Calculated properties

| Formula | Case | Functional | Remark | Energy change on moving the solute from a substitutional site in bulk Al3Sc to the segregation site [eV] |
|---|---|---|---|---|
| Ti substituting for Al at the Σ5 (210)[001] symmetric tilt grain boundary in L12 Al3Sc | substituting for Al 1.9 Å from the boundary plane, one solute atom per 1.12 nm² | r²SCAN | not checked against measurements | -0.51 |